Simulation summary

crystal; symmetry; case; functional; remark; result
CdHg3Zn3Te7; R3m; neutral zinc antisite on the mercury site (site 2 of 3), supercell size: 42 atoms; r2SCAN; -; "mean outward relaxation of the nearest neighbours around the defect -0.154 angstrom; largest atomic shift in the host crystal 0.197 angstrom"
ZrTeS4; P2/m; sheet, 4 layers; r2SCAN+D3(BJ); -; cleavage energy Ecl 0.33 J/m2
Hf2V2C3N; Pmmm; neutral interstitial hydrogen atom, supercell size: 32 atoms; vdW-DF-cx; -; electronic DOS in a window of about ±0.4 eV centered on the Fermi energy 0.485 states/eV per atom
Pd13B2; P-1; -; r2SCAN; -; electronic DOS in a window of about ±0.4 eV centered on the Fermi energy 0.941 states/eV per atom
MgS (magnesium sulphide); P6_3mc; (10-10) slab, 10.4 Å thick; r2SCAN+D3(BJ); -; computed lowest direct band-gap energy E_dir 0.881 eV
LiMnPO5; P-1; phosphorus-site germanium, substituted fraction x = 1/4; HSE06; -; "computed widest DOS gap near the Fermi level EF 2.268 eV; computed occupied-unoccupied gap 2.268 eV; M_tot per cell 1 μB; largest on-site spin moment 2.611 μB"
Sc2TeS; P63/mmc; -; PBEsol; -; electronic DOS in a window of about ±0.4 eV centered on the Fermi energy 0.374 states/eV per atom
Zr3Te2; I4/mmm; I substituting for Te, 1 in 10; rVV10; -; substitution energy 0.11 eV
Co2Se2BrCl; P-1; -; LDA; -; reciprocal of the direction-averaged inverse hole effective mass 1.832 m_0
(11-20) PtPd3 surface; P-6m2; 5.5 Å thick; HSE06; -; vacuum work function 5.29 eV
rhombohedral LaCuO3; -; lanthanum-site magnesium, doped with 12.5% magnesium; r2SCAN; -; "a-axis length 5.448 angstrom; c 13.19 angstrom; average bond length at the dopant site (9 nearest neighbors) 2.494 angstrom; ΔV_atom/V_atom -1.329 %"
(110) Pd4AuZn5 surface; P4/mmm; 6.1 Å thick; HSE06; doubtful: it includes the strain energy of another functional's geometry; surface energy γ 1.21 J/m2
AlAs (aluminum arsenide); -; (110) slab, 6.0 Å thick; SCAN; doubtful: it includes the strain energy of another functional's geometry; surface energy γ 0.93 J/m2
Sn3Si5C2Ge6; P1; tin-site indium (next to 1 C), substituted fraction x = 1/6; PBEsol; -; "a-axis length 3.824 angstrom; b-axis lattice constant 6.729 angstrom; c 12.77 angstrom; average nearest-neighbor distance at the doped site 2.235 angstrom; ΔV_atom/V_atom -0.285 %"
NbSeTe; R3m; sheet, 2 layers; LDA; -; cleavage energy Ecl 0.36 J/m2
Mg6CoSn2; P-62m; neutral tin self-interstitial, 27-atom supercell, referenced to the pure elements; PBEsol; doubtful; ΔEf 0.68 eV
CaMg5La2; C2/m; neutral magnesium vacancy (next to 4 Ca and 8 Mg), 32-atom supercell, referenced to the pure elements; HSE06; doubtful: it includes the strain energy of another functional's geometry; ΔEf 1.60 eV
SnZnSeTe; P6_3mc; 2D slab, 2-layer slab; HSE06; -; computed lowest direct band-gap energy E_dir 1.552 eV
Pb2CdTe3; Immm; (001) surface, 19.9 Å film; PBEsol; -; surface energy γ 0.41 J/m2
Eu2PBr; R-3m; -; BEEF-vdW; -; magnetization M 3.50 μB/atom
Sr5Ag2In; Fmmm; strontium-site barium (9-fold site), substituted fraction x = 1/20; PET-OMAD-S (machine-learned potential); -; substitution energy 0.12 eV
Lu2Pt10AsP; I4/mmm; -; r2SCAN; -; "electronic DOS in a window of about ±0.4 eV centered on the Fermi energy 0.239 states/eV per atom; LuPt5As–LuPt5P mixing energy (P4/mmm endmembers as reference) 3.552 meV per atom"
L12 FePt3; Pm-3m; Mo substituting for Pt, 1 in 24; PBEsol; "not the ground state; doubtful"; "a-axis length 3.856 angstrom; average bond length at the dopant site (12 nearest neighbors) 2.700 angstrom; ΔV_atom/V_atom -0.185 %"
Pb2RuBiO6; P21/c; (001) surface, 4.2 Å film; r2SCAN; not the ground state; surface energy γ 0.82 J/m2